When Ba6Pt3Bi in #11 is calculated with r²SCAN, the electrons per atom (filled shells, Bi 6p) is 4.8 and the band centre from the Fermi level (filled shells, Bi 6p) is -1.53 eV.

When PNF2 in #36 is calculated with r2SCAN+rVV10, the elastic constant (C11) is 31.0 GPa, the elastic constant (C12) is 3.0 GPa, the elastic constant (C13) is 8.7 GPa, the elastic constant (C22) is 28.4 GPa, the elastic constant (C23) is 11.3 GPa and the elastic constant (C33) is 75.8 GPa.